Q: What does PET-OMat-S (machine-learned potential) give for Hf1 N2 Zr1(010) surface in Pmmn (6.8 Å film)?
A: The γ_surf is 1.15 J/m².

Task: estimate the DD-RSH-CAM result for a neutral N antisite on the C site (NC) in C2 N2 Pb1 S2 in C2/c (28-atom cell).
Answer: calculated maximum gap around the Fermi energy 2.488 eV, calculated HOMO-LUMO energy gap ΔE_HL 2.488 eV, total spin magnetic moment of the cell 1 μ_B and maximum site-projected spin moment 0.740 μ_B

Task: estimate the DFT (PBEsol) result for a neutral Li antisite on the Cd site (LiCd) in Cd1 F6 Li1 Rb2 in Fm-3m (40-atom cell) (remark: doubtful: the average over energy may be far from the value at the Fermi level itself, and can even change the other way).
Answer: density of states N(E) averaged over approximately E_F ± 0.4 eV 0.929 states/eV per atom

Task: estimate the r²SCAN+SOC result for Zn at the Al position (ZnAl) in Al1 Au1 Cu2 S4 in I-42m (1 in 4) (remark: doubtful: it includes the strain energy of another functional's geometry).
Answer: energy of substitution 1.63 eV

Q: What does hybrid DFT (HSE06) give for Ni1 Pt1 Sc1 Sn1 in F-43m?
A: The calculated E_gap is 0.00 eV.

Q: What does DFT (r2SCAN) give for P at the N position (PN) in C1 N2 O2 Y2 in P-3m1 (1 in 18)?
A: The unit-cell parameter a is 3.724 Å, the c lattice constant is 8.252 Å, the mean nearest-neighbor distance d_NN of the dopant site is 1.605 Å and the change in cell volume per atom is 1.757 %.

Task: estimate the optB86b-vdW result for neutral interstitial H (H_i) in Ni1 O6 Sr1 Te1 in P312 (27-atom cell).
Answer: total spin magnetic moment of the cell 1 μ_B and maximum site-projected spin moment 0.689 μ_B

Task: estimate the HSE12s result for Hf3 S2 Se2 Te2 in C2.
Answer: calculated E_gap 0.80 eV

Task: estimate the DFT (PBEsol) result for Ru6 Ti5 W1(001) surface in Immm (12.9 Å film).
Answer: density of states N(E) averaged over approximately E_F ± 0.2 eV 0.632 states/eV per atom

Q: What does DFT (PBEsol) give for alpha-YSF(100) surface (14.9 Å film)?
A: The γ_surf is 0.86 J/m².

Q: What does r²SCAN+D3(BJ) give for a neutral Th vacancy (VTh) in At1 N1 Th1 in P4/nmm (24-atom cell, from the pure elements)?
A: The formation energy is 13.29 eV.

Q: What does HSE06+SOC give for a neutral P vacancy (VP) (next to 2 B) in Al1 As1 B2 P2 in Cmc2_1 (72-atom cell) (remark: doubtful)?
A: The calculated maximum gap around the Fermi energy is 0.747 eV and the calculated HOMO-LUMO energy gap ΔE_HL is 0.747 eV.